Computed values

formula & space group & theory & remark & bulk over shear modulus & longitudinal sound speed [km/s] & transverse sound speed [km/s] & mean sound speed [km/s] & Debye temperature [K] & minimum lattice thermal conductivity [W/(m K)] \\
\hline
Bi2GeO5 & Cm & r2SCAN meta-GGA & - & 2.31 & 3.15 & 1.65 & 1.85 & 217 & 0.56 \\
orthorhombic Tm2BaS4 & Pnma & r2SCAN+rVV10 & - & 1.82 & 4.59 & 2.58 & 2.87 & 294 & 0.64 \\
monoclinic PdBaO3 & C2/m & r2SCAN meta-GGA & - & 3.01 & 4.31 & 2.07 & 2.32 & 281 & 0.77 \\
monoclinic Zn3Rh2Mg & P21/m & r2SCAN meta-GGA & metallic, and in good metals electrons carry most of the heat & 2.91 & 4.87 & 2.37 & 2.66 & 328 & 0.92 \\
orthorhombic La-123 (Ba2LaCu3O7) & Pmmm & r2SCAN meta-GGA & metallic, and in good metals electrons carry most of the heat & 2.00 & 5.59 & 3.06 & 3.41 & 424 & 1.1 \\
cubic Pt6MgSb & Fm-3m & r2SCAN meta-GGA & metallic, and in good metals electrons carry most of the heat & 3.43 & 4.13 & 1.89 & 2.13 & 253 & 0.70 \\
hexagonal Zr4SbAsP2 & P-6m2 & r2SCAN meta-GGA & metallic, and in good metals electrons carry most of the heat & 1.65 & 6.02 & 3.49 & 3.87 & 422 & 0.97 \\
V5Cr4Ir & P4/mmm & r2SCAN meta-GGA & metallic, and in good metals electrons carry most of the heat & 1.97 & 5.45 & 3.00 & 3.35 & 426 & 1.2 \\